Calculated properties

formula, case, functional, remark, result
amorphous Ga-Zn-O with Ga:Zn = 5:1, "Ga atom (bonded to 4 O; 2.85 Å from the defect) at an O vacancy (charge +2; the missing O was bonded to 2 Ga and 1 Zn; nearest metals Zn at 2.1 Å, Ga at 2.4 Å, Ga at 2.6 Å, Ga at 2.9 Å and Ga at 3.2 Å)", LAK on r²SCAN geometries, such values missed their lab check; a learned potential made the glass, ⁷¹Ga C_Q 24.1 MHz
amorphous In-Ga-Zn oxide (In:Ga:Zn = 5:1:6), "Zn atom (bonded to 4 O; 2.63 Å from the defect) at interstitial H (charge -1; as a hydroxyl; nearest metals Zn at 2.6 Å, In at 2.7 Å, Ga at 2.8 Å, Zn at 2.8 Å and In at 2.8 Å)", LAK on r²SCAN geometries, "such values missed their lab check; a learned potential made the glass; it may ionize in a larger cell; metals trap two of the electrons, and in HSE06 such forms are almost never as stable as charge +1", nuclear quadrupole coupling constant C_Q of ⁶⁷Zn 16.9 MHz
CH3CH2I* dissociation to C2H5* and I* on the PhEt-covered Ru(0001) surface (1.3 PhEt/nm²), "1.59 nm² cell, PhEt: ethylbenzene", optB88-vdW//rev-vdW-DF2, the same calculation in rev-vdW-DF2 missed its lab check on clean surfaces' barriers, "activation energy (Ea) relative to the adsorbed reactant state 0.39 eV; Ea of the reverse step, with the products adsorbed apart as the reference 1.75 eV"
grain boundary diffusion of Cu along the Σ3(112)[1-10] symmetric tilt boundary of fcc Ir, -, DFT (r2SCAN), this method missed its lab check; may depend on the cell's width, "activation energy difference relative to bulk diffusion, along the easiest direction -0.83 eV; lowest grain-boundary diffusion activation energy relative to bulk, including the segregation energy -1.05 eV"
N on O's site near the interface of amorphous Al2O3 on amorphous InGaZn4O7, "6.4 Å into the amorphous InGaZn4O7 from interface 1, at a site bonded to 1 Ga + 1 In + 2 Zn", hybrid DFT (HSE06), one site in one model; this method missed its lab check, isotropic 14N hyperfine parameter at the most spin-polarized atom in charge state +4 51.7 MHz
"substrate-free ZrO2 film with a thickness of 6 cation layers, cut parallel to the (100) plane of the polar Pca21 crystal", "c-axis polarization, clean 1×2 cell, 2 substitutional Nd on Zr and 1 O vacancy per 51 Å² cell, dopants at mid-thickness", PBEsol on r²SCAN+rVV10 geometries, not checked against measurements; the doped film is only metastable, ΔE_sol for host + hexagonal Nd2O3 → Nd-doped host + monoclinic ZrO2 0.574 eV per Nd; abs. change in face-to-face E_vac offset (doped vs. undoped) 0.38 eV
"Al-doped GaP (F-43m, 7.7×10²⁰ cm⁻³, 3.12% of Ga sites substituted)", "periodically doped with neutral impurities, r2SCAN cell parameters from before doping, excluding SOC", TASK on r²SCAN geometries, the same calculation in HSE06 missed its lab check, calculated doping-induced band gap change between the host-like band edges 0.005 eV
baddeleyite-type HfO2, "complex formed by substitutional Sn on the Hf site and the N interstitial, charge +1, atom: O with 1 N at 1.46 Å, 2 Hf at 2.13 to 2.21 Å and 1 Sn at 2.38 Å, 1.5 Å from the defect", HSE06 ΔSCF on r²SCAN geometries, such values missed their lab check, ΔEB(O 1s) relative to the same site in the perfect lattice 2.39 eV; O 1s XPS chemical shift vs. the mean of all oxygen sites in the defect-free crystal 2.13 eV
AlN(10-10) surface with each top-layer Al capped by one NH2 and each top-layer N by one H, "band of the Al-N stretch of NH2 bonded to Al (the higher in wavenumber of 2 such; one mode per cell) at the reacting site before the step N-H* + HfCl4 → N-HfCl3* + HCl, computational cell 0.9 nm² in area", HSE06-D3(BJ), -, average bond length for the stretching mode 1.828 angstrom
an extra Mo atom in amorphous MgAl2O4, "charge +3, Fermi level at mid-gap, mean over cells' lowest sites", PBEsol on r²SCAN geometries, not checked against measurements; a learned potential made the glass, solution energy with bulk molybdenum as the reference state 3.19 eV; formation energy with μ_Mo set to the energy of an isolated Mo atom -3.93 eV
Cu(C6H18N4)(H2O)²⁺ (aq), "square pyramidal, doublet, ligand bound by 4 amine N; ligand, in any protonation state: triethylenetetramine", ωB97M-V/SMD//B3LYP-D4 with no outer waters, -, min. WBO(Cu–N_amine) 0.22; largest Cu–N(amine) Wiberg bond index of the ligand 0.23; Cu–OH₂ bond order (Wiberg) 0.07
Al(111) (clean surface), "C atom (bonded to H, 2 C and Hf; one of 5 alike) of intact adsorbed HfCp(NMe2)3, coverage = 0.91/nm2", PBEsol ΔSCF on r²SCAN+rVV10 geometries, "its lab check passed, but had no case like this; the hole is probably overscreened in this small cell; a charge-transfer final state, so the main line may lie higher", "binding energy of the C 1s photoemission line (zero at the Fermi level, calibrated using one measured line) 285.71 eV"
bilayer of GaSe-type GaInSe2 (Se-In-Ga-Se from the bottom) on GaSe-type GaInSe2 (Se-Ga-In-Se from the bottom) in AbbA AbbA stacking, "stacking order: bottom → top, anions: uppercase", HSE06-D3(BJ) on r²SCAN+rVV10 geometries, "not checked against measurements; sensitive to the layer spacing, which this method didn't relax", E_rel (reference: AbbA BccB stacking) 116.94 meV per unit cell
the reaction Si3H8* → SiH3SiH2* + SiH3* on Si-terminated Mo3Si(110) precovered with 5.9 I per nm², 1.35 nm² cell, harmonic transition-state theory on optB88-vdW//rev-vdW-DF2, "the same calculation in rev-vdW-DF2 missed its lab check on clean surfaces' barriers; it may split as it lands; the layer rearranges into a higher form than its reference, and a lower one may exist; no saddle, and the path may rise further", log10 of the forward rate constant in s⁻¹ at 200 °C -8.7; log10 of the forward rate constant in s⁻¹ at 300 °C -5.5; log10 of the forward rate constant in s⁻¹ at 400 °C -3.3
a-Ga2O3, "O atom (bonded to 3 Ga; 3.76 Å from the defect) at an O vacancy holding one H (charge -1; as H on metal; the missing O was bonded to 3 Ga; nearest metals Ga at 1.9 Å, Ga at 1.9 Å, Ga at 2.0 Å, Ga at 2.6 Å and Ga at 3.2 Å)", DFT (r2SCAN), such values missed their lab check; a learned potential made the glass; metals trap two of the electrons, NQCC C_Q for ¹⁷O 4.53 MHz; η (EFG) 0.33
cubic Y2O3, "complex formed by substitutional F on the O site and substitutional Si on the Y site, charge -2, C1 symmetry, atom: the defect's Si, with 2 O as neighbours", DFT (r2SCAN), the structure may be metastable in r2SCAN, maximum eigenvalue of the atom's 3×3 on-site Hessian block (all other atoms frozen) 18.2 eV/Å²; on-site force constant along the intermediate principal axis (all other atoms fixed) 15.6 eV/Å²; on-site force constant along the softest direction (all other atoms fixed) 5.58 eV/Å²